At the DFT-r2SCAN level, CoRhIr₂ [I4̄m2] shows a cell volume per atom of 13.4 Å^3/atom.

At the DFT-r2SCAN level, Rh₂Ge₃ [C2/m] shows a cell volume per atom of 16.2 Å^3/atom.